Simulation summary

DFT-PBEsol gives a Mn dopant on an In site (Mn_{In}) in cubic InAs [#216] (25% Mn) a net spin magnetic moment per cell of 4 μ_B and a largest on-site spin moment of 3.542 μ_B.
DFT-PBEsol predicts that neutral antisite Na on the Hf sublattice (Na_{Hf}) in NaBiHf2O6 [#12] (30-atom cell) (remark: doubtful) has a net spin magnetic moment per cell of 0.333 μ_B and a largest on-site spin moment of 0.043 μ_B.
rVV10 predicts that a Rh dopant on a S site (Rh_{S}) (site 2 of 3) in TiS3 [#11] (1 in 24) has a net spin magnetic moment per cell of 1 μ_B and a largest on-site spin moment of 0.513 μ_B.
r²SCAN+rVV10 predicts that a W dopant on a Co site (W_{Co}) in Mn2CoAl [#216] (1 in 8) (remark: doubtful) has a net spin magnetic moment per cell of 61 μ_B and a largest on-site spin moment of 3.649 μ_B.
DFT (LDA) gives a W dopant on a Ca site (W_{Ca}) in scheelite-type CaMoO4 (1 in 4) (remark: doubtful: the moment doesn't fit the electron count, so bands are partly filled on this k-mesh) a net spin magnetic moment per cell of 1.327 μ_B and a largest on-site spin moment of 0.415 μ_B.
DFT-HSE06 predicts that Ag substituting for Cd (site 3 of 3) in Cd3Hg4ZnS8 [Pm] (1 in 6) (remark: doubtful) has a net spin magnetic moment per cell of 0.000 μ_B and a largest on-site spin moment of 0.000 μ_B.
DFT-HSE06 gives a Co dopant on a Sb site (Co_{Sb}) (site 1 of 3) in SbTe [#164] (1 in 18) (remark: doubtful) a net spin magnetic moment per cell of 0.500 μ_B and a largest on-site spin moment of 1.227 μ_B.
DFT-r2SCAN predicts that a Sb dopant on a Zr site (Sb_{Zr}) in AgFeZr2F11 [#12] (1 in 4) has a net spin magnetic moment per cell of 9 μ_B and a largest on-site spin moment of 3.927 μ_B.
r²SCAN+rVV10 gives a Cl dopant on a S site (Cl_{S}) (site 2 of 3) in V2Pt2S3Se5 [#8] (1 in 6) a net spin magnetic moment per cell of 5 μ_B and a largest on-site spin moment of 1.877 μ_B.
DFT (LDA) gives an In dopant on a Cd site (In_{Cd}) (site 2 of 3) in ZnCdTe2 [#156] (11.1% In) (remark: doubtful: the moment doesn't fit the electron count, so bands are partly filled on this k-mesh) a net spin magnetic moment per cell of 0.875 μ_B and a largest on-site spin moment of 0.221 μ_B.
DFT (LDA) predicts that a Li dopant on a Sn site (Li_{Sn}) in 4H-SnS2 [#186] (1 in 8) (remark: doubtful: the moment doesn't fit the electron count, so bands are partly filled on this k-mesh) has a net spin magnetic moment per cell of 2.852 μ_B and a largest on-site spin moment of 0.235 μ_B.
DFT-PBEsol predicts that a neutral Bi vacancy in BaCaBiBr [R-3m] (32-atom cell) has a net spin magnetic moment per cell of 1 μ_B and a largest on-site spin moment of 0.047 μ_B.
DFT-PBEsol predicts that a Bi dopant on a Hf site (Bi_{Hf}) in pyrochlore Gd2Hf2O7 (1 in 8) has a net spin magnetic moment per cell of 55 μ_B and a largest on-site spin moment of 6.859 μ_B.
DFT-r2SCAN gives a Sb dopant on a Se site (Sb_{Se}) (site 1 of 3) in Ag3PSe4 [#31] (1 in 16) a net spin magnetic moment per cell of 1 μ_B and a largest on-site spin moment of 0.259 μ_B.
BEEF-vdW gives F substituting for O in Ba2IrZnO6 [Fm-3m] (1 in 18) (remark: not the ground state; doubtful: the moment doesn't fit the electron count, so bands are partly filled on this k-mesh) a net spin magnetic moment per cell of 5.495 μ_B and a largest on-site spin moment of 1.391 μ_B.
PBEsol+SOC predicts that the neutral Sc vacancy (V_{Sc}) (site 1 of 2) in YSc3In2N6 [#10] (24-atom cell) (remark: doubtful: the moment doesn't fit the electron count, so bands are partly filled on this k-mesh) has a net spin magnetic moment per cell of 0.594 μ_B, a largest on-site spin moment of 0.115 μ_B and a magnitude of the largest atomic orbital magnetic moment of 0.001 μ_B.